Simulation summary

r2SCAN gives Ti3V3N in Fd-3m a mean Bader charge (Ti) of 1.12 e, a mean Bader charge (V) of -0.49 e and a mean Bader charge (N) of -1.89 e.
r2SCAN gives Ge4 La3 Ni7 in No. 12 a nearest neighbours (Ni–Ge) of 2.32 Å and a nearest neighbours (La–Ni) of 2.90 Å.
HSE06 predicts that K2Zn(H2P2O7)2·2H2O in No. 2 has a theoretical band gap of 7.13 eV.
HSE06 predicts that RbAs2Cl8 in C2/m has a theoretical least direct gap of 1.15 eV.
r2SCAN gives NiPd4 in I4/mmm a shear modulus of 67.0 GPa, a Young's modulus of 180 GPa, a Poisson ratio of 0.34, a density of 11.4 g/cm³, a hydrostatic bulk modulus of 187 GPa and a universal anisotropy index of 0.83.
HSE06 predicts that Eu1 Na1 O9 P3 in No. 2 has a theoretical least direct gap of 2.99 eV.
r2SCAN predicts that B2 Rh9 Sn3 Y3 in No. 189 has an absorption of a small sphere in water (400 to 700 nm) of 15 μm²/μm³ and an absorption of a small sphere in water (700 to 1350 nm) of 4.6 μm²/μm³.
r2SCAN+rVV10 predicts that Ag2 Cs2 Pu1 Te4 in No. 12 has an electron mass (at 4° from a) of 2.0 m_e, an electron mass (along b) of 6.5 m_e and an electron mass (at 4° from the normal to the ab plane) of 14 m_e.